We ran r2SCAN meta-GGA on tetragonal W4Ta5 [I4/mmm] and found that its atomic volume is 17.0 Å^3/atom.